First-principles data

| Compound | Case | Theory | Remark | Result |
|---|---|---|---|---|
| near-interface O vacancy in GeO2/Ge(111) | at a depth of 1.4 Å in amorphous GeO2 from interface 1, 2-fold coordinated by Ge | HSE06 | one site in one model; this method missed its lab check | isotropic Ge-73 hyperfine coupling of the atom with the most spin (charge state +1) -620.2 MHz |
| regular Si-Si bond with added OH near the interface of SiO2 on Si0.75Ge0.25(001) strained to Si | at a depth of 1.6 Å in the Si0.75Ge0.25 from interface 1 | HSE06 | one site in one model; its depth differs with its charge; this method missed its lab check | isotropic Ge-73 hyperfine coupling of the atom with the most spin (charge state 0) -141.1 MHz |